Simulation summary

* PbWO5 (Cm): AM05 ΔEf -1.42 eV/atom
* SnLaAl (P63/mmc): hybrid DFT (HSE06) ΔEf -0.71 eV/atom
* In2Co (P4/mmm): DFT (r2SCAN) ΔEf 0.05 eV/atom
* ordered Mg1.5Zn0.5Au (Cmmm): DFT (PBEsol) ΔEf -0.44 eV/atom
* LiLaS2 (I41/amd): DFT (r2SCAN) ΔEf -2.10 eV/atom
* Pb3Au6Nb2Ta (Cmmm): hybrid DFT (HSE06) ΔEf 0.03 eV/atom
* Co5Si (Cmmm): vdW-DF-cx (remark: doubtful: it includes the strain energy of another functional's geometry) ΔEf -0.20 eV/atom
* CdBaOSe (P63mc): hybrid DFT (HSE06) (remark: doubtful: it includes the strain energy of another functional's geometry) ΔEf -1.79 eV/atom